{"compound": "Ti4PtZn", "system": "(101) surface slab, about 9 Å thick, with Mn for the outermost Ti", "method": "PBEsol", "theoretical band gap [eV]": 0.00}
{"compound": "rhombohedral SnGe3PbC5", "space_group": "R3m", "method": "rVV10", "energy of formation [eV/atom]": 0.86}
{"compound": "orthorhombic Rb2PbTe2", "space_group": "Ibam", "system": "point defect v_Pb[0], 30-atom cell, from the pure elements", "method": "HSE06", "remark": "doubtful: it includes the strain energy of another functional's geometry", "defect formation energy [eV]": 1.06}
{"compound": "NbMoSe2Te2", "space_group": "Cm", "method": "r2SCAN+D3(BJ)", "lattice constant a [Å]": 13.26, "lattice constant b [Å]": 3.511, "lattice constant c [Å]": 6.081, "density [g/cm³]": 7.142, "mean distance to the nearest neighbour [Å]": 2.610, "β of the conventional cell [°]": 98.73}
{"compound": "cubic Fr3IrF6", "space_group": "Fm-3m", "system": "point defect Ir_i[0], 30-atom cell", "method": "r2SCAN+D3(BJ)", "net spin moment of the cell [μB]": 1}
{"compound": "tetragonal Mg4PtCu", "space_group": "I422", "method": "PET-OMat-S (machine-learned potential)", "energy of formation [eV/atom]": -0.41}
{"compound": "TiW3O8", "space_group": "P2", "method": "PBEsol", "theoretical band gap [eV]": 0.00}
{"compound": "trigonal VMo3Ga2C2", "space_group": "P3m1", "system": "point defect Mo_V[0], 32-atom cell", "method": "r²SCAN", "mean outward shift of the defect site's first shell of neighbours [Å]": 0.048, "largest shift of a host atom [Å]": 0.048}
{"compound": "tetragonal In4SbTe3", "space_group": "I4/mmm", "method": "WC", "density of states within about 0.4 eV of the Fermi level [states/eV per atom]": 0.357}
{"compound": "UO3", "space_group": "P212121", "method": "HSE06", "theoretical widest gap near the Fermi level [eV]": 3.703, "theoretical gap between filled and empty levels [eV]": 3.703, "experiment": "UO3 (phase not stated): band gap = 2.3 eV"}
{"compound": "monoclinic HgZn2Te3", "space_group": "C2", "system": "point defect Ag_Hg, 1 in 4", "method": "r²SCAN", "substitution energy [eV]": 0.54}
{"compound": "tetragonal Sc5RhGa4 (110) surface", "space_group": "P4/mmm", "system": "9.3 Å film", "method": "r2SCAN+SOC", "density of states within about 0.2 eV of the Fermi level [states/eV per atom]": 0.693}
{"compound": "rhombohedral BiTlF6", "space_group": "R-3", "system": "point defect Pb_Bi, 1 in 4", "method": "HSE06", "remark": "doubtful: it includes the strain energy of another functional's geometry", "substitution energy [eV]": 1.85}
{"compound": "HfSi2", "space_group": "C2/c", "method": "GAM", "remark": "doubtful: it relaxed to a cell whose proportions differ from the given one's by over 8%", "density of states within about 0.4 eV of the Fermi level [states/eV per atom]": 0.264}
{"compound": "rhombohedral Y8PtSe3S4", "space_group": "R-3m", "system": "point defect Se_S[0] (site 1 of 2), 64-atom cell, from the pure elements", "method": "MACE-MPA-0 (machine-learned potential)", "defect formation energy [eV]": 0.34}
{"compound": "orthorhombic CrIn2SbO8", "space_group": "Cmmm", "system": "point defect S_O (next to 1 Cr), 1 in 16", "method": "HSE12", "remark": "doubtful: the cells may differ in a second way, such as a distortion that only some of them made, so their differences needn't come from the stated change", "theoretical widest gap near the Fermi level [eV]": 1.544, "theoretical gap between filled and empty levels [eV]": 1.544}
{"compound": "SrSn2Se3", "space_group": "P-3m1", "system": "(10-10) surface, 14.8 Å film", "method": "WC", "theoretical band gap [eV]": 0.57}
{"compound": "TaCuZn2", "system": "(110) surface slab, about 8 Å thick, with Ni for the outermost Cu", "method": "WC", "density of states within about 0.2 eV of the Fermi level [states/eV per atom]": 0.525}
{"compound": "trigonal ordered K0.5Na0.5CuTe", "space_group": "P-3m1", "system": "point defect Bi_Te, 1 in 8", "method": "PBEsol+D3(BJ)", "remark": "doubtful", "net spin moment of the cell [μB]": 0.408, "largest spin moment on one atom [μB]": 0.043}
{"compound": "orthorhombic NiPt3Ag5", "space_group": "Imm2", "method": "r²SCAN", "volume [Å³/atom]": 15.8}
{"compound": "triclinic ordered InSbSe1.5Te1.5", "space_group": "P1", "method": "rVV10", "energy of formation [eV/atom]": -0.27}
{"compound": "tetragonal ordered GaAs0.4Sb0.6 (100) surface", "space_group": "I-4m2", "system": "4.2 Å film", "method": "r²SCAN", "ionization energy [eV]": 4.93}
{"compound": "orthorhombic Mn2Co3PtNi2", "space_group": "Cmmm", "method": "PBEsol+DMFT", "largest lasting moment of a d shell in the paramagnet [μB]": 3.473, "largest instantaneous moment of a d shell [μB]": 3.657}
{"compound": "triclinic Rb5SrK2Zn4Ge4", "space_group": "P1", "system": "middle pair", "method": "r²SCAN", "remark": "doubtful: the reference from which the result counts may be unsound", "interaction energy of the pair (negative for attraction) [eV]": -0.263}
{"compound": "MgTiNi2Sb2", "space_group": "I-42d", "system": "Cu substituting for Ni, 1 in 8", "method": "PBEsol", "remark": "doubtful: it relaxed to a cell whose proportions differ from the given one's by over 8%", "substitution energy [eV]": 1.33}
{"compound": "hexagonal Sc2ZrAl6", "space_group": "P6/mmm", "method": "SG4", "remark": "doubtful: it includes the strain energy of another functional's geometry", "energy of formation [eV/atom]": -0.47}
{"compound": "rhombohedral Ca4Zn2Al (0001) surface", "space_group": "R-3m", "system": "8.4 Å film", "method": "r²SCAN", "surface energy [J/m2]": 0.44}
{"compound": "orthorhombic MgSc2In", "space_group": "Cmcm", "system": "point defect Sc_In[0], 32-atom cell, from the pure elements", "method": "PET-OMat-S (machine-learned potential)", "defect formation energy [eV]": 1.70}
{"compound": "ScZrZn2", "space_group": "Fm-3m", "system": "(110) surface, 11.6 Å film", "method": "LDA", "remark": "doubtful: it includes the strain energy of another functional's geometry", "surface energy [J/m2]": 1.68}
{"compound": "eta-Ti4Ni2O", "system": "point defect Sn_Ti (16-fold site), 1 in 16", "method": "HSE06", "density of states within about 0.4 eV of the Fermi level [states/eV per atom]": 0.305, "spin polarisation near the Fermi level [%]": 23.10, "net spin moment of the cell [μB]": 12.76, "largest spin moment on one atom [μB]": 0.620}
{"compound": "orthorhombic ordered Cd0.75Zn0.25Se0.5Te0.5", "space_group": "Pmm2", "system": "point defect Ga_Cd (site 1 of 3), 1 in 12", "method": "vdW-DF3-opt2", "theoretical gap between filled and empty levels [eV]": 0.000}
{"compound": "MgAg2TeSe4", "space_group": "Imma", "method": "PBEsol", "elastic Debye temperature [K]": 231.9}